Calculated properties

Compound  Symmetry  Case  Theory  Remark  Result
Ni3Pt3Co  -  (010) thin film, around 7 Å in thickness, indices relative to the ordered structure's axes  HSE  -  vacuum work function 4.9 eV
Pt5Cu4  I4/mmm  -  r²SCAN  -  lattice parameter along the a axis 8.113 Å; unit cell dimension c 3.768 Å; calculated density 16.46 g/cm^3; average nearest-neighbour interatomic distance 2.663 Å; shortest interatomic distance 2.663 Å
Ge2SbPTe6  Pm, No. 6  -  revTPSS  doubtful: it includes the strain energy of another functional's geometry  ΔE_mix vs. P21/m GeSbTe3 and P21/m GePTe3 12.55 meV per atom
(11-20)-oriented ZnCaPH surface  R-3m, No. 166  slab thickness = 9.9 Å  DFT-LDA  -  ionization energy 3.9 eV
Al2Au4ScCa  R-3m, No. 166  neutral calcium vacancy, 32-site supercell, all Δμ = 0 relative to the elemental phases  r²SCAN  -  defect formation energy 2.6 eV
SnPd4Ni2Sr2  C2, No. 5  -  PET-OMat-S (machine-learned potential)  -  formation energy from the elements -0.4 eV atom⁻¹
GaPd14Cr  P4/mmm, No. 123  -  r²SCAN  -  density of states within about 0.4 eV of the Fermi energy 1.181 states/eV per atom; spin polarization around the Fermi energy 21.76 %; maximum spin magnetic moment on a single atom 3.406 μ_B
(100)-oriented MnV2Ti surface  Immm, No. 71  slab thickness = 4.4 Å  r²SCAN  doubtful  vacuum work function 3.8 eV
Cd3ZnBe4S2Te6  Fmm2, No. 42  -  PBE0  doubtful: it includes the strain energy of another functional's geometry  ΔE_mix vs. Pmm2 Be2Cd2STe3 and Pmm2 Be2Zn2STe3 2.042 meV per atom
Sn2NbHfS8  Pm, No. 6  atomically thin sheet, 1L nanosheet  r²SCAN+D3(BJ)  -  cleaving energy 0.3 J/m²
(001)-oriented CuBa2O4 surface  I4/mmm, No. 139  slab thickness = 6.4 Å  r²SCAN+D3(BJ)-ATM  -  E_surf 0.5 J/m²
SnPbSe2  P-1, No. 2  phosphorus replacing selenium (next to 2 Pb and 4 Sn), sublattice concentration 1/12  GGA-PBEsol  -  calculated energy separation between the highest filled and lowest empty states 0.000 eV
Ta3NbRu12  Im-3m  -  GGA-PBEsol  -  density of states within about 0.4 eV of the Fermi energy 1.096 states/eV per atom; isotropic shear modulus μ (Hill approximation) 146.7 GPa; Young's modulus E in the Hill approximation 378.9 GPa; largest normal-mode wavenumber at the simulation cell's Brillouin-zone center 211.9 cm⁻¹; ΔE_mix vs. Pm-3m NbRu3 and Pm-3m TaRu3 -0.410 meV per atom; ν (Hill average) 0.292
A15 tantalum  -  -  r²SCAN  -  density of states within about 0.4 eV of the Fermi energy 0.939 states/eV per atom
GaInAsSb  Pmm2, No. 25  neutral arsenic vacancy (site 1 of 3), 24-atom supercell  GGA-PBEsol  -  calculated energy separation between the highest filled and lowest empty states 0.000 eV
(001)-oriented InCuMg4 surface  C2/c, No. 15  slab thickness = 9.9 Å  HSE  doubtful: it includes the strain energy of another functional's geometry  E_surf 0.8 J/m²
Pd2Pt3  I4/mmm, No. 139  -  r²SCAN  -  density of states within about 0.2 eV of the Fermi energy 1.796 states/eV per atom
Ir2Ti3Si3  Cmcm, No. 63  ruthenium replacing iridium, sublattice concentration 1/12  HSE  doubtful: it includes the strain energy of another functional's geometry  ΔE_sub 0.5 eV
Mg2Pd4In3  P-3m1  -  GGA-PBEsol  -  formation energy from the elements -0.6 eV atom⁻¹
(100)-oriented famatinite-type Ga3InN4 surface  -  slab thickness = 4.6 Å  HISS  doubtful: it includes the strain energy of another functional's geometry  E_surf 2.5 J/m²
Ge2Te2S  Cmc21, No. 36  -  r²SCAN  -  density of states within about 0.2 eV of the Fermi energy 0.391 states/eV per atom
MgScCo4B4  P4/mmm  neutral B vacancy (site 1 of 2), 40-atom cell, from the pure elements  HSE  doubtful: it includes the strain energy of another functional's geometry  defect formation energy 1.8 eV
Hf6Sb2As  -  (10-10) thin film, thickness t ≈ 13 Å (ordered-cell indices), Ti substitution at the outermost Hf sites  HSE  -  total magnetic moment per atom 0.1 Bohr magnetons per atom
CoCu  R-3m  (10-11) surface, 4.3 Å film  GGA-PBEsol  -  E_surf 2.3 J/m²